Calculated properties

HSE gives Al4B2As3Sb3 (Cm, monoclinic) (remark: doubtful: it includes the strain energy of another functional's geometry) a ΔE_f of -0.12 eV/atom.
GGA-PBEsol predicts that a cobalt atom occupying an iridium lattice site (site 2 of 2) in TaIr (Pmma, orthorhombic) (site fraction 1/12) has a DOS near E_F (about ±0.4 eV) of 0.788 states/eV per atom.
LDA gives the (100) V5GaAl2 surface (I4/mmm, tetragonal) (film thickness 9.1 Å) (remark: doubtful: it includes the strain energy of another functional's geometry) an E_surf of 2.26 J/m^2.
HSE predicts that RbNa2Bi (Fm-3m, cubic) has a ΔE_f of -0.43 eV/atom.
HSE predicts that SiO2 (C2/m, monoclinic) has a theoretical largest eigenvalue gap in the neighborhood of the Fermi level of 7.344 eV and a theoretical energy gap between occupied and unoccupied states of 7.344 eV. In the lab, SiO2 (phase not stated) shows a band gap of 9.0 eV (indirect).
MACE-MPA-0+D3(BJ) (machine-learned potential) gives AlGaSb2O8 (Cm, monoclinic) a bulk modulus B_0 of 164 GPa.
rev-vdW-DF2 predicts that a neutral niobium-on-aluminum antisite defect in Hf2NbAl (P4/mmm, tetragonal) (32-atom host supercell) has a DOS near E_F (about ±0.4 eV) of 0.998 states/eV per atom.
HSE predicts that the neutral carbon interstitial in Mg3Y3IrZn2 (P31m, trigonal) (27 atoms per supercell, pure elements as reference) (remark: doubtful: it includes the strain energy of another functional's geometry) has a formation energy of 0.35 eV.
r²SCAN gives Na3TeF (R-3m, rhombohedral) an a-axis lattice constant of 6.586 angstrom and a c-axis lattice parameter of 8.072 angstrom.
r²SCAN gives the (001) LaIr4Ge6 surface (I-42m, tetragonal) (film thickness 13.4 Å) a ⟨d_NN⟩ of 2.504 angstrom, a film thickness (nucleus to nucleus) of 12.91 angstrom and a shortest nearest-neighbor distance of 2.356 angstrom.
GGA-PBEsol gives Mg2YIn3 (Cmmm) a Debye characteristic temperature from elastic data of 285.1 K.
r²SCAN gives the (110) RhCu4Al5 surface (P4/m, tetragonal) (film thickness 13.9 Å) a ⟨d_NN⟩ of 2.516 angstrom, a film thickness (nucleus to nucleus) of 12.85 angstrom and a shortest nearest-neighbor distance of 2.452 angstrom.
HSE predicts that a (10-10) film of Ta2W9Mo (slab thickness ca. 8 Å, Miller indices {211} in the underlying cubic lattice, Co substitution at the outermost W positions) has a magnetization M of 0.43 μ_B/atom.
GGA-PBEsol gives Cd2ZnTe3 (C2, monoclinic) a directional harmonic mean hole mass ⟨1/m_h*⟩⁻¹ of 0.158 m0, a Voigt–Reuss–Hill shear modulus of 16.75 GPa, a Young's modulus (Voigt–Reuss–Hill average) of 44.59 GPa, a Poisson's ratio from the Hill-averaged bulk and shear moduli of 0.331 and a longitudinal sound velocity v_l (polycrystalline) of 3.373 km s⁻¹.
r²SCAN-L predicts that Pd6Al (R-3, rhombohedral) (remark: doubtful: it includes the strain energy of another functional's geometry) has a ΔE_f of -0.35 eV/atom.
r²SCAN+rVV10 predicts that Mg2Cd3S4Te (R3m, rhombohedral) has a directional harmonic mean hole mass ⟨1/m_h*⟩⁻¹ of 0.477 m0.